{"formula": "Hf2NbMo3", "sg": "R-3m", "case": "neutral Nb-on-Mo antisite, 24-atom cell, from the pure elements", "xc": "GGA-PBEsol", "formation energy [eV]": 0.29}
{"formula": "In3Al3P4Sb2", "sg": "P1", "case": "neutral Sb interstitial, 48-atom cell, from the pure elements", "xc": "GGA-PBEsol", "remark": "doubtful", "formation energy [eV]": 2.39}
{"formula": "Zn₉Cu₃Mg", "sg": "P-1", "case": "neutral magnesium-on-zinc antisite (14-fold site), 26-site supercell, all Δμ = 0 relative to the elemental phases", "xc": "r2SCAN meta-GGA", "formation energy [eV]": -0.06}
{"formula": "ZnPt₂Ir", "sg": "Cmmm", "case": "neutral platinum vacancy defect, 32-site supercell, all Δμ = 0 relative to the elemental phases", "xc": "r2SCAN meta-GGA", "formation energy [eV]": 1.87}
{"formula": "CuAu₃Ba₂", "sg": "Fmmm", "case": "neutral copper vacancy defect, 36-site supercell, all Δμ = 0 relative to the elemental phases", "xc": "HSE06 hybrid DFT", "remark": "doubtful: it includes the strain energy of another functional's geometry", "formation energy [eV]": 0.10}
{"formula": "Sc8As3Te3Se", "sg": "R-3m", "case": "neutral Se-on-As antisite, 30-atom cell, from the pure elements", "xc": "SevenNet-0 (machine-learned potential)", "formation energy [eV]": -0.33}
{"formula": "Y4Ag", "sg": "I4/m", "case": "neutral Y interstitial, 25-atom cell, Ag-rich", "xc": "PET-OMAD-S (machine-learned potential)", "formation energy [eV]": 2.25}
{"formula": "PtGaSi", "sg": "F-43m", "case": "neutral Ga vacancy, 48-atom cell, from the pure elements", "xc": "HSE06 hybrid DFT", "remark": "doubtful: it includes the strain energy of another functional's geometry", "formation energy [eV]": 1.62}
{"formula": "Sn₃GeS₄Se₄", "case": "neutral selenium vacancy defect (site 1 of 4) in a sheet, 36-site supercell, all Δμ = 0 relative to the elemental phases", "xc": "vdW-DF-C09", "remark": "doubtful: it includes the strain energy of another functional's geometry", "formation energy [eV]": 1.09}
{"formula": "Al3PAsSb", "sg": "P3m1", "case": "neutral P vacancy (site 2 of 2), 48-atom cell, from the pure elements", "xc": "PET-OMat-S+D3(BJ) (machine-learned potential)", "formation energy [eV]": 3.88}
{"formula": "Cu₃Co₃S₈", "sg": "R-3m", "case": "neutral cobalt vacancy defect, 28-site supercell, all Δμ = 0 relative to the elemental phases", "xc": "HSE06 hybrid DFT", "remark": "doubtful: it includes the strain energy of another functional's geometry", "formation energy [eV]": 3.30}
{"formula": "CrMo₇", "sg": "R-3m", "case": "neutral molybdenum-on-chromium antisite, Cr-rich limit, 32-atom supercell", "xc": "GGA-PBEsol", "formation energy [eV]": -0.32}